Simulation summary

compound	space group	theory	calculated band gap [eV]
C7H10S2	Fdd2, No. 43	HSE06	4.75
C10H11BrO3	Cc, No. 9	HSE06	4.85
Ca2LaCu2GaO7	Ima2	r²SCAN	0.46
NaOsF8	P4/nmm, No. 129	HSE06	2.82
Cs3TlV2Cl9	C2/m, No. 12	HSE06	0.75
BaPdSn2Ge	I4mm	HSE06	0.00
CaAl2Se4	Cccm, No. 66	HSE06	3.89
Li2GeS3	Cmc21	HSE06	3.51